DFT results

formula  space group  system  theory  result
beta-silicon nitride  -  point defect Cd_Si, charge -1, spin 1/2, about Cs symmetry, nucleus: N with 2 Si at 1.73 Å and 1 Cd at 2.14 Å, with the most spin  PBEsol on HSE06 geometries  isotropic hyperfine parameter A_iso of ¹⁴N 15.5 MHz; nitrogen-14 anisotropic hyperfine parameter (A∥ − a)/2 27.1 MHz; C_Q(¹⁴N) 3.19 MHz; atomic spin population (Voronoi partitioning) 0.561 electrons
BN  F-43m  C on B's site next to interstitial H, charge +1, spin 1/2, about C3v symmetry, nucleus: N with 1 H at 1.04 Å and 3 B at 1.53 Å, 2.31 Å from the atom with the most spin  HSE06  spin-up minus spin-down p occupation in the atom's PAW sphere 0.171 electrons
N adsorbed on Nb(110)  -  nitrogen in the energetically favored site, area density 1.6 nm⁻²  rev-vdW-DF2  smallest of the three nitrogen vibration frequencies in the rigid-lattice approximation 293 cm^-1; N vib. freq. (fixed host, 2nd highest of 3 modes) 431 cm^-1; largest of the three nitrogen vibration frequencies in the rigid-lattice approximation 687 cm^-1
wurtzite aluminum nitride  No. 186  S_N-V_Al, charge 0, spin 1, about Cs symmetry, nucleus: Al with 4 N at 1.88 to 1.89 Å, 1.89 Å from the atom with the most spin, mean of 2 alike  DD-PBE0 on HSE06 geometries  ²⁷Al C_Q 4.34 MHz; atomic spin population (Voronoi partitioning) 0.003 electrons